DFT results

Compound & Symmetry & Method & Incompressibility [GPa] \\
\hline
tetragonal Mg2SiGeBi4 & I-4, #82 & GGA-PBEsol & 37 \\